transition-state theory with Eckart tunneling on PW6B95-D3(BJ)//ωB97X-D3(BJ) gives the gas-phase abstraction SiH(N(CH3)2)3 + CH3 → SiH(N(CH2)(CH3))(N(CH3)2)2 + CH4 a log10 of the rate constant in cm³ molecule⁻¹ s⁻¹ (100 °C, high-pressure limit) of -15.5, a log10 of the rate constant in cm³ molecule⁻¹ s⁻¹ (200 °C, high-pressure limit) of -15.1, a log10 of the rate constant in cm³ molecule⁻¹ s⁻¹ (300 °C, high-pressure limit) of -14.8 and a log10 of the rate constant in cm³ molecule⁻¹ s⁻¹ (400 °C, high-pressure limit) of -14.5. transition-state theory with Eckart tunneling on PW6B95-D3(BJ)//ωB97X-D3(BJ) gives the gas-phase abstraction Cu(P(CH3)3)Cp + H → Cu(P(CH2)(CH3)2)Cp + H2 (remark: not checked against measurements) a log10 of the rate constant in cm³ molecule⁻¹ s⁻¹ (100 °C, high-pressure limit) of -13.8, a log10 of the rate constant in cm³ molecule⁻¹ s⁻¹ (200 °C, high-pressure limit) of -13.2, a log10 of the rate constant in cm³ molecule⁻¹ s⁻¹ (300 °C, high-pressure limit) of -12.7 and a log10 of the rate constant in cm³ molecule⁻¹ s⁻¹ (400 °C, high-pressure limit) of -12.4. transition-state theory with Eckart tunneling on r²SCAN-D4//ωB97X-D3(BJ) gives the bimolecular gas-phase abstraction step SiCl₃ + WO₂Cl₂ → SiCl₄ + WO₂Cl (remark: not checked against measurements; strong spin-orbit coupling is left out) a log10 of the rate constant in cm³ molecule⁻¹ s⁻¹ (100 °C, high-pressure limit) of -18.3, a log10 of the rate constant in cm³ molecule⁻¹ s⁻¹ (200 °C, high-pressure limit) of -17.7, a log10 of the rate constant in cm³ molecule⁻¹ s⁻¹ (300 °C, high-pressure limit) of -17.3 and a log10 of the rate constant in cm³ molecule⁻¹ s⁻¹ (400 °C, high-pressure limit) of -17.0. transition-state theory with Eckart tunneling on r²SCAN-D4//ωB97X-D3(BJ) predicts that the gas-phase reaction WO(CH₃O)₂Cl₂ + CH₃OH → WO(CH₃O)₃Cl + HCl (remark: the same calculation in ωB97M-V missed its lab check on rates; overstated, as the saddle lies below the reactants) has a log10 of the rate constant in cm³ molecule⁻¹ s⁻¹ (100 °C, high-pressure limit) of -12.4, a log10 of the rate constant in cm³ molecule⁻¹ s⁻¹ (200 °C, high-pressure limit) of -12.8, a log10 of the rate constant in cm³ molecule⁻¹ s⁻¹ (300 °C, high-pressure limit) of -13.1 and a log10 of the rate constant in cm³ molecule⁻¹ s⁻¹ (400 °C, high-pressure limit) of -13.2. transition-state theory with Eckart tunneling on CCSD(T)//ωB97X-D3(BJ) gives the gas-phase reaction TiFI₃ + HI → TiI₄ + HF (remark: the same calculation in ωB97M-V missed its lab check on rates; its basis overbinds saddles with such heavy atoms, so the barrier is probably too low) a log10 of the rate constant in cm³ molecule⁻¹ s⁻¹ (100 °C, high-pressure limit) of -22.5, a log10 of the rate constant in cm³ molecule⁻¹ s⁻¹ (200 °C, high-pressure limit) of -20.7, a log10 of the rate constant in cm³ molecule⁻¹ s⁻¹ (300 °C, high-pressure limit) of -19.4 and a log10 of the rate constant in cm³ molecule⁻¹ s⁻¹ (400 °C, high-pressure limit) of -18.6. transition-state theory with Eckart tunneling on PBE0-D3(BJ)//ωB97X-D3(BJ) gives the gas-phase reaction Pt(CH₃)₂(CO)₂ + CH₃OH → Pt(CH₃O)(CH₃)(CO)₂ + CH₄ (remark: the same calculation in ωB97M-V missed its lab check on rates) a log10 of the rate constant in cm³ molecule⁻¹ s⁻¹ (100 °C, high-pressure limit) of -36.2, a log10 of the rate constant in cm³ molecule⁻¹ s⁻¹ (200 °C, high-pressure limit) of -31.7, a log10 of the rate constant in cm³ molecule⁻¹ s⁻¹ (300 °C, high-pressure limit) of -28.8 and a log10 of the rate constant in cm³ molecule⁻¹ s⁻¹ (400 °C, high-pressure limit) of -26.6. transition-state theory with Eckart tunneling on PW6B95-D3(BJ)//ωB97X-D3(BJ) gives the gas-phase reaction BF₂CH₃ + HF → BF₃ + CH₄ (remark: the same calculation in ωB97M-V missed its lab check on rates) a log10 of the rate constant in cm³ molecule⁻¹ s⁻¹ (100 °C, high-pressure limit) of -28.3, a log10 of the rate constant in cm³ molecule⁻¹ s⁻¹ (200 °C, high-pressure limit) of -25.3, a log10 of the rate constant in cm³ molecule⁻¹ s⁻¹ (300 °C, high-pressure limit) of -23.3 and a log10 of the rate constant in cm³ molecule⁻¹ s⁻¹ (400 °C, high-pressure limit) of -21.9. transition-state theory with Eckart tunneling on ωB97M-V//ωB97X-D3(BJ) gives the gas-phase reaction SiBr₂(NH₂)₂ + NH₃ → SiBr(NH₂)₃ + HBr (remark: this method missed its lab check on rates; a lower saddle may exist) a log10 of the rate constant in cm³ molecule⁻¹ s⁻¹ (100 °C, high-pressure limit) of -14.3, a log10 of the rate constant in cm³ molecule⁻¹ s⁻¹ (200 °C, high-pressure limit) of -14.2, a log10 of the rate constant in cm³ molecule⁻¹ s⁻¹ (300 °C, high-pressure limit) of -14.2 and a log10 of the rate constant in cm³ molecule⁻¹ s⁻¹ (400 °C, high-pressure limit) of -14.1. transition-state theory with Eckart tunneling on PBE0-D3(BJ)//ωB97X-D3(BJ) predicts that the gas-phase ligand-exchange reaction RuF₅ + SiCl₄ → RuClF₄ + SiCl₃F (remark: not checked against measurements; overstated, as the saddle lies below the reactants) has a log10 of the rate constant in cm³ molecule⁻¹ s⁻¹ (100 °C, high-pressure limit) of -11.5, a log10 of the rate constant in cm³ molecule⁻¹ s⁻¹ (200 °C, high-pressure limit) of -12.2, a log10 of the rate constant in cm³ molecule⁻¹ s⁻¹ (300 °C, high-pressure limit) of -12.7 and a log10 of the rate constant in cm³ molecule⁻¹ s⁻¹ (400 °C, high-pressure limit) of -13.0. transition-state theory with Eckart tunneling on ωB97M-V//ωB97X-D3(BJ) gives the gas-phase ligand exchange Ti(N(CH3)2)3Cp + AlH3 → TiH(N(CH3)2)3 + AlH2Cp (remark: not checked against measurements) a log10 of the rate constant in cm³ molecule⁻¹ s⁻¹ (100 °C, high-pressure limit) of -16.6, a log10 of the rate constant in cm³ molecule⁻¹ s⁻¹ (200 °C, high-pressure limit) of -16.1, a log10 of the rate constant in cm³ molecule⁻¹ s⁻¹ (300 °C, high-pressure limit) of -15.8 and a log10 of the rate constant in cm³ molecule⁻¹ s⁻¹ (400 °C, high-pressure limit) of -15.5. transition-state theory with Eckart tunneling on r²SCAN-D4//ωB97X-D3(BJ) gives the gas-phase ligand exchange Pt(acac)2 + SiH(CH3)3 → PtH(acac) + Si(CH3)3(OC(CH3)(CHC(CH3)(O))) (acac: acetylacetonate) (remark: not checked against measurements) a log10 of the rate constant in cm³ molecule⁻¹ s⁻¹ (100 °C, high-pressure limit) of -28.0, a log10 of the rate constant in cm³ molecule⁻¹ s⁻¹ (200 °C, high-pressure limit) of -25.0, a log10 of the rate constant in cm³ molecule⁻¹ s⁻¹ (300 °C, high-pressure limit) of -23.1 and a log10 of the rate constant in cm³ molecule⁻¹ s⁻¹ (400 °C, high-pressure limit) of -21.7. transition-state theory with Eckart tunneling on PW6B95-D3(BJ)//ωB97X-D3(BJ) gives the gas-phase ligand-exchange reaction NiCl₂ + SiH₂I₂ → NiClI + SiH₂ClI (remark: not checked against measurements) a log10 of the rate constant in cm³ molecule⁻¹ s⁻¹ (100 °C, high-pressure limit) of -13.4, a log10 of the rate constant in cm³ molecule⁻¹ s⁻¹ (200 °C, high-pressure limit) of -13.5, a log10 of the rate constant in cm³ molecule⁻¹ s⁻¹ (300 °C, high-pressure limit) of -13.6 and a log10 of the rate constant in cm³ molecule⁻¹ s⁻¹ (400 °C, high-pressure limit) of -13.6. transition-state theory with Eckart tunneling on r²SCAN-D4//ωB97X-D3(BJ) predicts that the gas-phase reaction MoCl₄ + HBr → MoBrCl₃ + HCl (remark: the same calculation in ωB97M-V missed its lab check on rates) has a log10 of the rate constant in cm³ molecule⁻¹ s⁻¹ (100 °C, high-pressure limit) of -20.2, a log10 of the rate constant in cm³ molecule⁻¹ s⁻¹ (200 °C, high-pressure limit) of -18.5, a log10 of the rate constant in cm³ molecule⁻¹ s⁻¹ (300 °C, high-pressure limit) of -17.4 and a log10 of the rate constant in cm³ molecule⁻¹ s⁻¹ (400 °C, high-pressure limit) of -16.6. transition-state theory with Eckart tunneling on ωB97M-V//ωB97X-D3(BJ) gives the gas-phase abstraction ZrCl4 + GeH3 → ZrCl3 + GeH3Cl (remark: not checked against measurements) a log10 of the rate constant in cm³ molecule⁻¹ s⁻¹ (100 °C, high-pressure limit) of -19.6, a log10 of the rate constant in cm³ molecule⁻¹ s⁻¹ (200 °C, high-pressure limit) of -18.3, a log10 of the rate constant in cm³ molecule⁻¹ s⁻¹ (300 °C, high-pressure limit) of -17.3 and a log10 of the rate constant in cm³ molecule⁻¹ s⁻¹ (400 °C, high-pressure limit) of -16.7. transition-state theory with Eckart tunneling on PW6B95-D3(BJ)//ωB97X-D3(BJ) gives the gas-phase reaction Ti(CH₃CH(CH₃)O)4 + CH₃OH → Ti(CH₃CH(CH₃)O)3(CH₃O) + CH₃CH(CH₃)OH (remark: the same calculation in ωB97M-V missed its lab check on rates) a log10 of the rate constant in cm³ molecule⁻¹ s⁻¹ (100 °C, high-pressure limit) of -17.2, a log10 of the rate constant in cm³ molecule⁻¹ s⁻¹ (200 °C, high-pressure limit) of -16.8, a log10 of the rate constant in cm³ molecule⁻¹ s⁻¹ (300 °C, high-pressure limit) of -16.5 and a log10 of the rate constant in cm³ molecule⁻¹ s⁻¹ (400 °C, high-pressure limit) of -16.3. transition-state theory with Eckart tunneling on PBE0-D3(BJ)//ωB97X-D3(BJ) predicts that the gas-phase reaction SiClF₂CH₃ + HF → SiClF₃ + CH₄ (remark: the same calculation in ωB97M-V missed its lab check on rates) has a log10 of the rate constant in cm³ molecule⁻¹ s⁻¹ (100 °C, high-pressure limit) of -33.7, a log10 of the rate constant in cm³ molecule⁻¹ s⁻¹ (200 °C, high-pressure limit) of -29.5, a log10 of the rate constant in cm³ molecule⁻¹ s⁻¹ (300 °C, high-pressure limit) of -26.7 and a log10 of the rate constant in cm³ molecule⁻¹ s⁻¹ (400 °C, high-pressure limit) of -24.7. transition-state theory with Eckart tunneling on r²SCAN-D4//ωB97X-D3(BJ) gives the gas-phase abstraction Co(EtCp)2 + H → Co(cyclo[C(CHCH3)CHCHCHCH])(EtCp) + H2 (remark: not checked against measurements) a log10 of the rate constant in cm³ molecule⁻¹ s⁻¹ (100 °C, high-pressure limit) of -8.9, a log10 of the rate constant in cm³ molecule⁻¹ s⁻¹ (200 °C, high-pressure limit) of -9.1, a log10 of the rate constant in cm³ molecule⁻¹ s⁻¹ (300 °C, high-pressure limit) of -9.2 and a log10 of the rate constant in cm³ molecule⁻¹ s⁻¹ (400 °C, high-pressure limit) of -9.3. transition-state theory with Eckart tunneling on CCSD(T)//ωB97X-D3(BJ) gives the gas-phase reaction GeH₃OH + H₂O → GeH₂(OH)₂ + H₂ (remark: the same calculation in ωB97M-V missed its lab check on rates; its basis overbinds saddles with such heavy atoms, so the barrier is probably too low) a log10 of the rate constant in cm³ molecule⁻¹ s⁻¹ (100 °C, high-pressure limit) of -37.1, a log10 of the rate constant in cm³ molecule⁻¹ s⁻¹ (200 °C, high-pressure limit) of -32.2, a log10 of the rate constant in cm³ molecule⁻¹ s⁻¹ (300 °C, high-pressure limit) of -28.9 and a log10 of the rate constant in cm³ molecule⁻¹ s⁻¹ (400 °C, high-pressure limit) of -26.5. transition-state theory with Eckart tunneling on PBE0-D3(BJ)//ωB97X-D3(BJ) gives the gas-phase abstraction Ru(CH2CHCH2)2(cod) + H → Ru(cyclo[CH2CH2CHCHCH2CHCHCH])(CH2CHCH2)2 + H2 (cod: 1,5-cyclooctadiene) (remark: not checked against measurements) a log10 of the rate constant in cm³ molecule⁻¹ s⁻¹ (100 °C, high-pressure limit) of -10.9, a log10 of the rate constant in cm³ molecule⁻¹ s⁻¹ (200 °C, high-pressure limit) of -10.8, a log10 of the rate constant in cm³ molecule⁻¹ s⁻¹ (300 °C, high-pressure limit) of -10.7 and a log10 of the rate constant in cm³ molecule⁻¹ s⁻¹ (400 °C, high-pressure limit) of -10.6. transition-state theory with Eckart tunneling on CCSD(T)//ωB97X-D3(BJ) gives the gas-phase ligand-exchange reaction SiHCl₃ + In(CH₃)₃ → SiCl₃CH₃ + InH(CH₃)₂ (remark: not checked against measurements; its basis overbinds saddles with such heavy atoms, so the barrier is probably too low) a log10 of the rate constant in cm³ molecule⁻¹ s⁻¹ (100 °C, high-pressure limit) of -28.4, a log10 of the rate constant in cm³ molecule⁻¹ s⁻¹ (200 °C, high-pressure limit) of -25.8, a log10 of the rate constant in cm³ molecule⁻¹ s⁻¹ (300 °C, high-pressure limit) of -24.0 and a log10 of the rate constant in cm³ molecule⁻¹ s⁻¹ (400 °C, high-pressure limit) of -22.7. transition-state theory with Eckart tunneling on PW6B95-D3(BJ)//ωB97X-D3(BJ) gives the gas-phase protolysis RhCp(CO)2 + CH3SH → Rh(CH3S)(CO)2 + CpH (remark: the same calculation in ωB97M-V missed its lab check on rates; part of the path wasn't followed, so the barrier may be higher) a log10 of the rate constant in cm³ molecule⁻¹ s⁻¹ (100 °C, high-pressure limit) of -25.5, a log10 of the rate constant in cm³ molecule⁻¹ s⁻¹ (200 °C, high-pressure limit) of -23.3, a log10 of the rate constant in cm³ molecule⁻¹ s⁻¹ (300 °C, high-pressure limit) of -21.8 and a log10 of the rate constant in cm³ molecule⁻¹ s⁻¹ (400 °C, high-pressure limit) of -20.7. transition-state theory with Eckart tunneling on PBE0-D3(BJ)//ωB97X-D3(BJ) predicts that the gas-phase ligand-exchange reaction ZrF₄ + SiCl₄ → ZrClF₃ + SiCl₃F (remark: not checked against measurements; part of the path wasn't followed, so the barrier may be higher) has a log10 of the rate constant in cm³ molecule⁻¹ s⁻¹ (100 °C, high-pressure limit) of -22.2, a log10 of the rate constant in cm³ molecule⁻¹ s⁻¹ (200 °C, high-pressure limit) of -20.6, a log10 of the rate constant in cm³ molecule⁻¹ s⁻¹ (300 °C, high-pressure limit) of -19.5 and a log10 of the rate constant in cm³ molecule⁻¹ s⁻¹ (400 °C, high-pressure limit) of -18.7. transition-state theory with Eckart tunneling on PW6B95-D3(BJ)//ωB97X-D3(BJ) predicts that the gas-phase ligand-exchange reaction Rh(CH₂CHCH₂)₃ + GeH₄ → RhH(CH₂CHCH₂)₂ + GeH₃CH₂CHCH₂ (remark: not checked against measurements; part of the path wasn't followed, so the barrier may be higher) has a log10 of the rate constant in cm³ molecule⁻¹ s⁻¹ (100 °C, high-pressure limit) of -27.2, a log10 of the rate constant in cm³ molecule⁻¹ s⁻¹ (200 °C, high-pressure limit) of -24.4, a log10 of the rate constant in cm³ molecule⁻¹ s⁻¹ (300 °C, high-pressure limit) of -22.5 and a log10 of the rate constant in cm³ molecule⁻¹ s⁻¹ (400 °C, high-pressure limit) of -21.2. transition-state theory with Eckart tunneling on PW6B95-D3(BJ)//ωB97X-D3(BJ) gives the gas-phase ligand exchange NiCl2 + SiH3N(CH3)2 → Ni(N(CH3)2)Cl + SiH3Cl (remark: not checked against measurements; the pair may be trapped as a complex) a log10 of the rate constant in cm³ molecule⁻¹ s⁻¹ (100 °C, high-pressure limit) of -15.2, a log10 of the rate constant in cm³ molecule⁻¹ s⁻¹ (200 °C, high-pressure limit) of -15.0, a log10 of the rate constant in cm³ molecule⁻¹ s⁻¹ (300 °C, high-pressure limit) of -14.8 and a log10 of the rate constant in cm³ molecule⁻¹ s⁻¹ (400 °C, high-pressure limit) of -14.7. transition-state theory with Eckart tunneling on r²SCAN-D4//ωB97X-D3(BJ) gives the gas-phase ligand-exchange reaction BBr₃ + SiH₂Cl₂ → BHBr₂ + SiHBrCl₂ (remark: not checked against measurements) a log10 of the rate constant in cm³ molecule⁻¹ s⁻¹ (100 °C, high-pressure limit) of -25.5, a log10 of the rate constant in cm³ molecule⁻¹ s⁻¹ (200 °C, high-pressure limit) of -23.3, a log10 of the rate constant in cm³ molecule⁻¹ s⁻¹ (300 °C, high-pressure limit) of -21.8 and a log10 of the rate constant in cm³ molecule⁻¹ s⁻¹ (400 °C, high-pressure limit) of -20.8. transition-state theory with Eckart tunneling on r²SCAN-D4//ωB97X-D3(BJ) gives the gas-phase reaction TaH₂(CH₃)Cl₂ + H₂ → TaH₃Cl₂ + CH₄ (remark: the same calculation in ωB97M-V missed its lab check on rates) a log10 of the rate constant in cm³ molecule⁻¹ s⁻¹ (100 °C, high-pressure limit) of -21.7, a log10 of the rate constant in cm³ molecule⁻¹ s⁻¹ (200 °C, high-pressure limit) of -19.7, a log10 of the rate constant in cm³ molecule⁻¹ s⁻¹ (300 °C, high-pressure limit) of -18.4 and a log10 of the rate constant in cm³ molecule⁻¹ s⁻¹ (400 °C, high-pressure limit) of -17.4. transition-state theory with Eckart tunneling on PBE0-D3(BJ)//ωB97X-D3(BJ) predicts that the gas-phase reaction InH(CH₃)₂ + H₂ → InH₂(CH₃) + CH₄ (remark: the same calculation in ωB97M-V missed its lab check on rates) has a log10 of the rate constant in cm³ molecule⁻¹ s⁻¹ (100 °C, high-pressure limit) of -29.2, a log10 of the rate constant in cm³ molecule⁻¹ s⁻¹ (200 °C, high-pressure limit) of -25.8, a log10 of the rate constant in cm³ molecule⁻¹ s⁻¹ (300 °C, high-pressure limit) of -23.4 and a log10 of the rate constant in cm³ molecule⁻¹ s⁻¹ (400 °C, high-pressure limit) of -21.7. transition-state theory with Eckart tunneling on ωB97M-V//ωB97X-D3(BJ) (ωB97X-V for some structures) gives Ni(tmeda)Cl₂ + NH₂ → Ni(CH₃N(CH₂)CH₂CH₂N(CH₃)CH₃)Cl₂ + NH₃ in the gas phase (tmeda: tetramethylethylenediamine) (remark: not checked against measurements; spin-contaminated) a log10 of the rate constant in cm³ molecule⁻¹ s⁻¹ (100 °C, high-pressure limit) of -21.6, a log10 of the rate constant in cm³ molecule⁻¹ s⁻¹ (200 °C, high-pressure limit) of -20.2, a log10 of the rate constant in cm³ molecule⁻¹ s⁻¹ (300 °C, high-pressure limit) of -19.2 and a log10 of the rate constant in cm³ molecule⁻¹ s⁻¹ (400 °C, high-pressure limit) of -18.5. transition-state theory with Eckart tunneling on PW6B95-D3(BJ)//ωB97X-D3(BJ) predicts that the gas-phase abstraction Co(EtCp)2 + H → Co(cyclo[C(CH2CH2)CHCHCHCH])(EtCp) + H2 (remark: not checked against measurements) has a log10 of the rate constant in cm³ molecule⁻¹ s⁻¹ (100 °C, high-pressure limit) of -14.9, a log10 of the rate constant in cm³ molecule⁻¹ s⁻¹ (200 °C, high-pressure limit) of -14.1, a log10 of the rate constant in cm³ molecule⁻¹ s⁻¹ (300 °C, high-pressure limit) of -13.4 and a log10 of the rate constant in cm³ molecule⁻¹ s⁻¹ (400 °C, high-pressure limit) of -13.0. transition-state theory with Eckart tunneling on r²SCAN-D4//ωB97X-D3(BJ) gives the gas-phase abstraction MoH2(EtCp)2 + OH → MoH2(cyclo[C(CH2CH2)CHCHCHCH])(EtCp) + H2O (remark: not checked against measurements) a log10 of the rate constant in cm³ molecule⁻¹ s⁻¹ (100 °C, high-pressure limit) of -9.5, a log10 of the rate constant in cm³ molecule⁻¹ s⁻¹ (200 °C, high-pressure limit) of -10.0, a log10 of the rate constant in cm³ molecule⁻¹ s⁻¹ (300 °C, high-pressure limit) of -10.4 and a log10 of the rate constant in cm³ molecule⁻¹ s⁻¹ (400 °C, high-pressure limit) of -10.6. transition-state theory with Eckart tunneling on PW6B95-D3(BJ)//ωB97X-D3(BJ) predicts that the gas-phase abstraction Sc(acac)3 + H → Sc(CH3C(O)CHC(CH2)O)(acac)2 + H2 (acac: acetylacetonate) (remark: not checked against measurements) has a log10 of the rate constant in cm³ molecule⁻¹ s⁻¹ (100 °C, high-pressure limit) of -12.7, a log10 of the rate constant in cm³ molecule⁻¹ s⁻¹ (200 °C, high-pressure limit) of -12.2, a log10 of the rate constant in cm³ molecule⁻¹ s⁻¹ (300 °C, high-pressure limit) of -11.9 and a log10 of the rate constant in cm³ molecule⁻¹ s⁻¹ (400 °C, high-pressure limit) of -11.6. transition-state theory with Eckart tunneling on PW6B95-D3(BJ)//ωB97X-D3(BJ) gives the bimolecular gas-phase abstraction step OH + B(CH₃)₃ → H₂O + B(CH₂)(CH₃)₂ a log10 of the rate constant in cm³ molecule⁻¹ s⁻¹ (100 °C, high-pressure limit) of -11.2, a log10 of the rate constant in cm³ molecule⁻¹ s⁻¹ (200 °C, high-pressure limit) of -11.4, a log10 of the rate constant in cm³ molecule⁻¹ s⁻¹ (300 °C, high-pressure limit) of -11.5 and a log10 of the rate constant in cm³ molecule⁻¹ s⁻¹ (400 °C, high-pressure limit) of -11.5.